First-principles data

[Meep, on r²SCAN with the gap of HSE06] TiSi₃₉C₄₀ (#6): efficiency of a flat lens's zone at 532 nm = 68 %
[Meep, on r²SCAN with the gap of HSE06] brookite TiO2 (Pbca): efficiency of a flat lens's zone at 532 nm = 57 %